1. otherwise bare Si(001)-(2×1), reaction GeH2* → Ge* + H2(g) (elimination from an adsorbed fragment; the group's H leaves with one of its own H atoms) bridging neighbouring atoms of two dimers in one row (Si and Si), surface supercell of 2.36 nm²: transition-state theory on HSE06-D3(BJ)//r2SCAN+rVV10 (remark: not checked against measurements; a state with two lone dangling bonds may have a lower, spin-polarized form) log10 of the rate constant of crossing the barrier in s⁻¹ (400 °C) 0.6, log10 of the rate constant of crossing the barrier in s⁻¹ (600 °C) 3.6, log10 of the rate constant of crossing the barrier in s⁻¹ (800 °C) 5.5, log10 of the rate constant of crossing the barrier in s⁻¹ (1000 °C) 6.8
2. otherwise bare GaN(11-20), reaction NH2* → NH* + H* (decomposition of an adsorbed fragment; the group's H moves to a surface N atom that is three or more bonds from its site, and its N atom bonds to a surface Ga atom that is two bonds from its site) at two bonded surface atoms (Ga-NH2 and N-H), surface supercell of 1.14 nm²: transition-state theory on RPBE//r2SCAN+rVV10 (remark: r2SCAN+rVV10 missed its lab check on barriers) log10 of the rate constant of crossing the barrier in s⁻¹ (700 °C) 4.2, log10 of the rate constant of crossing the barrier in s⁻¹ (900 °C) 5.7, log10 of the rate constant of crossing the barrier in s⁻¹ (1100 °C) 6.7
3. hydrogen-passivated (2×1) reconstruction of the silicon (001) surface, outside the reaction site, reaction C2H4(g) → C2H4* (addition to dangling bonds; one C atom bonds to each site) at the two atoms of one dimer (bare Ge and bare Ge), surface supercell of 2.36 nm²: transition-state theory on rev-vdW-DF2//r2SCAN+rVV10 (remark: r2SCAN+rVV10 missed its lab check on barriers) log10 of the rate constant of crossing the barrier in s⁻¹ (from the adsorbed state, 800 °C) 10.8, log10 of the rate constant of crossing the barrier in s⁻¹ (from the adsorbed state, 1000 °C) 11.0
4. otherwise bare In0.25Ga0.75N(10-10), reaction Mg(C5H5)2(g) + NH2* → NH(MgC5H5)* + C5H6(g) (exchange with a surface group; the two bonds swap partners) at a surface Ga atom, next to an H-covered N atom, in-plane cell area 1.39 nm²: transition-state theory on rev-vdW-DF2//r2SCAN+rVV10 (remark: not checked against measurements; a higher saddle may lie on the way; a lower path may exist; crowded by its periodic images; one random arrangement of the alloy; the products lie above the transition state; the saddle covers only a later part of the step) log10 of the rate constant of crossing the barrier in s⁻¹ (from the start of the path, 700 °C) 5.4, log10 of the rate constant of crossing the barrier in s⁻¹ (from the start of the path, 900 °C) 6.7, log10 of the rate constant of crossing the barrier in s⁻¹ (from the start of the path, 1100 °C) 7.7
5. H-passivated Si(001)-2×1, except at the reaction site, with a single Ga atom in the closest non-bonded top-layer site of the same type, reaction SiHCl3(g) → SiHCl2* + Cl* (dissociative adsorption) at the two atoms of one dimer (bare Si and bare Si), Ga without H, 2.36 nm² supercell: transition-state theory on rev-vdW-DF2//r2SCAN+rVV10 (remark: r2SCAN+rVV10 missed its lab check on barriers) log10 of the rate constant of crossing the barrier in s⁻¹ (from the adsorbed state, 800 °C) 10.9, log10 of the rate constant of crossing the barrier in s⁻¹ (from the adsorbed state, 1000 °C) 11.0
6. α-cristobalite SiO2(101) with 4.9 single silanols per nm², reaction O-H* + AlCl3 → O-AlCl2* + HCl (first ligand exchange), 1.63 nm² cell: transition-state theory on ωB97M-V//r2SCAN+rVV10 (remark: r2SCAN+rVV10 missed its lab check on barriers; a lower path may exist) log10 of the rate constant of crossing the barrier in s⁻¹ (from the adsorbed state, 100 °C) 4.2, log10 of the rate constant of crossing the barrier in s⁻¹ (from the adsorbed state, 200 °C) 5.8, log10 of the rate constant of crossing the barrier in s⁻¹ (from the adsorbed state, 300 °C) 6.9, log10 of the rate constant of crossing the barrier in s⁻¹ (from the adsorbed state, 400 °C) 7.7
7. H/Si(001)-(2×1) with one subsurface C atom under the active site, reaction H* + H* → H2(g) (recombinative desorption) at neighbouring atoms of two dimers in one row (Si-H and Si-H), surface supercell of 2.36 nm²: transition-state theory on ωB97M-V//r2SCAN+rVV10 with a CCSD(T) cluster correction (remark: r2SCAN+rVV10 missed its lab check on barriers) log10 of the rate constant of crossing the barrier in s⁻¹ (400 °C) -9.0, log10 of the rate constant of crossing the barrier in s⁻¹ (600 °C) -3.8, log10 of the rate constant of crossing the barrier in s⁻¹ (800 °C) -0.5, log10 of the rate constant of crossing the barrier in s⁻¹ (1000 °C) 1.7
8. (111)-oriented germanium in which every top surface atom carries one H atom, etch step (*Ge)3Ge(OH) + HF(g) → (*Ge)2GeF(OH) + *GeH (HF breaking the Ge-Ge back bond), in-plane cell area of 1.25 nm²: transition-state theory on rev-vdW-DF2//r2SCAN+rVV10 (remark: r2SCAN+rVV10 missed its lab check on barriers) log10 of the rate constant of crossing the barrier in s⁻¹ (from the adsorbed state, 25 °C) -19.9, log10 of the rate constant of crossing the barrier in s⁻¹ (from the adsorbed state, 250 °C) -5.9, log10 of the rate constant of crossing the barrier in s⁻¹ (from the adsorbed state, 600 °C) 1.6
9. a-HfO2 surface, OH coverage 6.7 nm⁻², reaction O-H* + HfCl4 → O-HfCl3* + HCl (first ligand exchange), surface supercell of 1.19 nm²: transition-state theory on HSE06-D3(BJ)//r2SCAN+rVV10 (remark: r2SCAN+rVV10 missed its lab check on barriers; one patch of a glass that a learned potential made; the products lie above the transition state) log10 of the rate constant of crossing the barrier in s⁻¹ (from the adsorbed state, 100 °C) -2.3, log10 of the rate constant of crossing the barrier in s⁻¹ (from the adsorbed state, 200 °C) 0.7, log10 of the rate constant of crossing the barrier in s⁻¹ (from the adsorbed state, 300 °C) 2.7, log10 of the rate constant of crossing the barrier in s⁻¹ (from the adsorbed state, 400 °C) 4.1
10. TiN(111), with a full layer of NH in the places of the next N, reaction N-H* + InMe3 → N-InMe2* + CH4 (first ligand exchange), surface supercell of 0.93 nm²: transition-state theory on rev-vdW-DF2//r2SCAN+rVV10 (remark: r2SCAN+rVV10 missed its lab check on barriers) log10 of the rate constant of crossing the barrier in s⁻¹ (from the adsorbed state, 100 °C) 3.1, log10 of the rate constant of crossing the barrier in s⁻¹ (from the adsorbed state, 200 °C) 5.2, log10 of the rate constant of crossing the barrier in s⁻¹ (from the adsorbed state, 300 °C) 6.5, log10 of the rate constant of crossing the barrier in s⁻¹ (from the adsorbed state, 400 °C) 7.4
11. bare AlAs(110), reaction Bi (adatom) + As (top layer) → Bi (top layer) + As (adatom) (an adatom's exchange into the top layer), surface supercell of 1.36 nm²: transition-state theory on HSE06-D3(BJ)//r2SCAN+rVV10 (remark: not checked against measurements; a lower path may exist) log10 of the rate constant of crossing the barrier in s⁻¹ (400 °C) -0.5, log10 of the rate constant of crossing the barrier in s⁻¹ (550 °C) 1.8, log10 of the rate constant of crossing the barrier in s⁻¹ (700 °C) 3.5
12. a-InGaZnO4 surface, OH coverage 6.9 nm⁻², reaction O-H* + O-WF5* → (O)2WF4* + HF (later ligand exchange; following O-H* + WF6 → O-WF5* + HF; the grafted W is bonded to one O and one OH of the surface), surface supercell of 1.16 nm²: transition-state theory on HSE06-D3(BJ)//r2SCAN+rVV10 (remark: r2SCAN+rVV10 missed its lab check on barriers; one patch of a glass that a learned potential made) log10 of the rate constant of crossing the barrier in s⁻¹ (100 °C) 2.0, log10 of the rate constant of crossing the barrier in s⁻¹ (200 °C) 4.3, log10 of the rate constant of crossing the barrier in s⁻¹ (300 °C) 5.8, log10 of the rate constant of crossing the barrier in s⁻¹ (400 °C) 6.9
13. hydroxylated α-Al2O3(0001) with 15.3 bridging OH/nm², reaction O-MoF5* + H2O → O-MoF4(OH)* + HF (co-reactant's ligand exchange; following O-H* + MoF6 → O-MoF5* + HF; the grafted Mo is bonded to one O of the surface), surface supercell of 1.37 nm²: transition-state theory on RPBE//r2SCAN+rVV10 (remark: r2SCAN+rVV10 missed its lab check on barriers; the saddle may be that of another motion) log10 of the rate constant of crossing the barrier in s⁻¹ (from the adsorbed state, 300 °C) -0.8, log10 of the rate constant of crossing the barrier in s⁻¹ (from the adsorbed state, 400 °C) 0.8
14. clean (111) surface of Ir, reaction Cl* + SiMe3* → SiMe3Cl (ligand's removal by a reducing agent's fragment; following SiMe3Cl → SiMe3* + Cl*; the grafted Si is bonded to one Ir of the surface), surface supercell of 1.02 nm²: transition-state theory on RPBE//r2SCAN+rVV10 (remark: not checked against measurements) log10 of the rate constant of crossing the barrier in s⁻¹ (100 °C) -3.0, log10 of the rate constant of crossing the barrier in s⁻¹ (200 °C) 0.3, log10 of the rate constant of crossing the barrier in s⁻¹ (300 °C) 2.5, log10 of the rate constant of crossing the barrier in s⁻¹ (400 °C) 4.0